Calculated properties

According to LAK with a full core hole on r²SCAN geometries, an O atom (neighbours Ga at 1.84 Å (which has 4 O), Ga at 1.88 Å (4 O), In at 2.25 Å (4 O)) in amorphous InGaZnO4 of low density (4.75 g/cm³) (defect-free, quenched sample 3, 1 eV broadening, energy scale calibrated to ZnO's measured peak) (remark: not checked against measurements; a learned potential made the glass) has a σ_peak (O K-edge absorption, 1st of 2 peaks) of 1.24 Mb and a X-ray absorption cross-section σ at the 2nd of 2 O K-edge peaks of 0.87 Mb.

According to RPBE, N in an interstitial position in Co (cobalt metal) [P6₃/mmc] (ferromagnetic phase, N at its ground-state site, 6 Co in its first shell) has a q_Bader(N) of -1.13 e, a nitrogen atomic volume V from Bader partitioning of 7.3 Å³, a local magnetic moment on N of 0.02 μB and a change in total magnetic moment relative to the perfect crystal of -2.0 μB.

At the r²SCAN+rVV10 level, F-substituted α-cristobalite SiO₂(101) (4.9 F/nm² before substitution, 1.8 O/nm² removed, 2 F added per O removed) (1.63 nm² supercell) shows a highest occupied state of the slab's upper half relative to the vacuum level of -9.54 eV and a lowest unoccupied state in the upper half of the slab, referenced to the vacuum level of -2.35 eV.

At the r2SCAN level, an O atom (bonded to 2 Ga and 1 Zn; 3.26 Å from the defect) at an O vacancy holding one H (charge +1; as H on metal; the missing O was bonded to 3 Ga; nearest metals Ga at 1.8 Å, Ga at 2.0 Å, Ga at 2.3 Å, Zn at 3.2 Å and Ga at 3.3 Å) in amorphous Ga-Zn-O with Ga:Zn = 2:1 (remark: not checked against measurements; a learned potential made the glass; without the cell's charged background, about 0.2 eV higher per unit of positive charge; with the core hole its sign may differ) shows an initial-state O 1s core-level binding energy shift relative to the O average in the defect-free film of 0.09 eV and an initial-state ΔBE(O 1s) vs. the same atom without the defect of 0.04 eV.

According to HSE06 on r²SCAN geometries, Ni interstitial at the (a+c)-type threading dislocation of mixed character in GaN (gallium mononitride) [P6₃mc] (slip vector 1/3⟨11-23⟩, slip plane (11̄00), line sense [0001], minimum-energy core found, single defect in a cell 10.4 Å long along the line) (remark: not checked against measurements) has a charge transition level ε(+1/0) in the bulk, relative to the VBM of 2.35 eV.

According to detailed balance with unit sticking on r²SCAN+rVV10//rev-vdW-DF2, Rh(acac)3 adsorbed on Al/Rh-terminated RhAl(110) (acac: acetylacetonate) (remark: the same calculation in rev-vdW-DF2 missed its lab check on binding energies) has a log10 k_des (s⁻¹) at 200 °C of 6.4, a log10 k_des (s⁻¹) at 300 °C of 9.0 and a log10 k_des (s⁻¹) at 400 °C of 10.7.

According to r²SCAN-D4//PBE0-D3(BJ), the gas-phase reaction SnH3 → SnH2 + H has a DH_298 (bond dissociation enthalpy) of 216.7 kJ/mol.

According to PBEsol ΔSCF on r²SCAN+rVV10 geometries, an S atom (in SH, which has no bond to the surface; bonded to H; accepting 5 H bonds from N) of reacted H2S (split into SH (with no bond to the surface) and H (on N)) on AlN(101̄0) fully covered with Al-NH₂ and N-H groups (one NH₂ per top Al, one H per top N) (coverage 1.08 × 10¹⁴ cm⁻²) (remark: its lab check passed, but had no case like this; other products may be lower) has a BE(S 2p3/2) relative to E_vac of the surface prior to adsorption (single-line experimental calibration) of 164.91 eV.

At the transition-state theory on r²SCAN+rVV10 level, the reaction Si-C + HF → Si-F + H-C of one molecule with one Si-C bond in amorphous silicon oxycarbide with 9% C and no H (modelled as Si42C10O64) (at one 2.05 Å bond picked for a low transition state, with the attacked Si bonded to 2 O and 2 C, and the leaving C to 4 Si at angles of 100°, 101° and 113° to the bond) (remark: not checked against measurements; the glass is a bond-switching model; no tunnelling or back reaction) shows a decadic logarithm of the kinetic prefactor in s⁻¹ with the zero-point vibrational term at 900 °C of 12.0.

According to r2SCAN, an O atom (neighbours Ga at 1.85 Å (which has 4 O), Zn at 2.03 Å (4 O), In at 2.12 Å (5 O); 3.22 Å from the defect) at an O vacancy (charge 0; the missing O was bonded to 3 In; nearest metals In at 1.3 Å, In at 2.2 Å, In at 3.0 Å, Zn at 3.3 Å and In at 3.3 Å) in amorphous In-Ga-Zn oxide (In:Ga:Zn = 5:1:6) (remark: not checked against measurements; a learned potential made the glass; includes a lasting rearrangement of the glass; with the core hole its sign may differ) has an initial-state O 1s core-level binding energy shift relative to the O average in the defect-free film of -0.19 eV and an initial-state ΔBE(O 1s) vs. the same atom without the defect of -0.83 eV.

At the r²SCAN+rVV10 level, the reaction O-H* + Ru(cymene)(chd) → O-Ru(cymene)(chd·H)* (Ru(cymene)(chd) = (1,3-cyclohexadiene)(p-cymene)ruthenium) on amorphous Al2O3 with 7.2 OH per nm² (1.11 nm² cell) (remark: not checked against measurements; one patch of a glass that a learned potential made; the slab has a lower form) shows a reaction energy to the adsorbed products, relative to the separated reactants of -0.56 eV.

According to scalar-relativistic CCSD(T), an isolated system of one neutral lanthanum atom and one neutral gold atom (lowest-energy electronic solution found, classical scattering integral over the repulsive part of the pair potential, energy as ECM) (remark: not checked against measurements) has an elastic momentum-transfer cross section Qm at 100 eV of 5.73 Å², an elastic momentum-transfer cross section Qm at 300 eV of 3.85 Å², an elastic momentum-transfer cross section Qm at 1000 eV of 2.30 Å² and an elastic momentum-transfer cross section Qm at 3000 eV of 1.30 Å².